{"formula": "gaseous WF6(SMe2)", "case": "name: (dimethyl sulfide)hexafluorotungsten", "xc": "binary-encounter-Bethe (BEB) theory on Hartree-Fock orbitals with an ωB97M-V threshold", "remark": "not checked against measurements; Hartree-Fock's electronic state may differ from DFT's", "total electron-impact ionization cross section at 100 eV [Å²]": 16.6, "total electron-impact ionization cross section at 200 eV [Å²]": 14.8, "total electron-impact ionization cross section at 500 eV [Å²]": 9.54, "total electron-impact ionization cross section at 1000 eV [Å²]": 6.01}
{"formula": "Rh(C2H4)2(acac)/purge/N2H4/purge cycle for thermal ALD of Rh on Rh(111)", "case": "doses: 10 Pa for 2 s then 100 Pa for 10 s, with 5 s purges, acac: acetylacetonate", "xc": "a mean-field microkinetic model on rev-vdW-DF2 (worse than guessing on published processes)", "remark": "this model missed its lab check; the model has no sink for the precursor's carbon, so any that stays limits growth; self-limited growth, with solid C favoured", "net Rh growth per cycle (200 °C) [atoms/nm²]": 0.39}
{"formula": "BaSnO3 crystallized in a perovskite lattice", "case": "(111) layer biaxially strained by +2%, R-3m space group", "xc": "r²SCAN+rVV10", "remark": "not checked against measurements; functionals give different space groups", "mean bond length of Ba [Å]": 2.940, "shortest bond of Ba [Å]": 2.911, "effective coordination number of Ba": 12.0, "largest displacement of Ba from its ideal site [Å]": 0.00, "mean bond length of Sn [Å]": 2.080, "shortest bond of Sn [Å]": 2.080}
{"formula": "fluorosilicate glass (SiOF) with 7% F (modelled as Si36F8O68)", "case": "reaction Si-F + HCl → Si-Cl + HF of one molecule with one Si-F bond, at one 1.58 Å bond picked for a low transition state, with the attacked Si bonded to F at 1.58, O at 1.60, O at 1.61 and O at 1.61 Å, and the leaving F to 1 Si", "xc": "PBE0-D3(BJ) on r²SCAN+rVV10 geometries", "remark": "not checked against measurements; the glass is a bond-switching model", "energy of the molecule beside the bond before it reacts (relative to the free gas and the empty glass) [eV]": -0.19}
{"formula": "amorphous In-Ga-Zn oxide (In:Ga:Zn = 1:3:6)", "case": "21 Ga atoms, defect-free, quenched sample 3", "xc": "r²SCAN", "remark": "not checked against measurements; a learned potential made the glass", "mean initial-state Ga 1s binding-energy shift (of the 19 bonded to 4 O, relative to the mean of all) [eV]": 0.00}
{"formula": "3C-SiC", "case": "Co-for-Si substitution", "xc": "DD-RSH-CAM", "remark": "less sure for a partly filled d or f shell; this method missed its lab check", "transition level above valence band (-1/-2) [eV]": 1.96, "transition level below conduction band (-1/-2) [eV]": 0.49}
{"formula": "an isolated pair of neutral Ca and Tc atoms", "case": "lowest electronic state found, positive if the Tc end is positive", "xc": "scalar-relativistic r²SCAN", "dipole moment (1.2 Å apart) [D]": 0.83, "dipole moment (1.3 Å apart) [D]": 0.16, "dipole moment (1.4 Å apart) [D]": -0.58, "dipole moment (1.5 Å apart) [D]": -1.32, "dipole moment (1.6 Å apart) [D]": -2.00, "dipole moment (1.8 Å apart) [D]": -4.65}
{"formula": "Co (0001), bare", "case": "reaction [C5H7O2]* + Hf(NMe2)4 → NMe2* + [C5H7O2]Hf(NMe2)3* (Hf(NMe2)4 = tetrakis(dimethylamido)hafnium) at a full inhibitor layer of acetylacetone (enol) (bound by Hacac → C5H7O2* + ½ H2; 2.7 per nm²), cell footprint 1.47 nm²", "xc": "r²SCAN+rVV10", "remark": "not checked against measurements; a higher saddle may lie on the way; an unconfirmed saddle", "transition-state energy (relative to the separated reactants) [eV]": 2.09, "activation barrier (from the adsorbed state) [eV]": 2.84}